Task: estimate the MACE-MPA-0 (machine-learned potential) result for LaCuSi [P63/mmc].
Answer: formation energy -0.62 eV/atom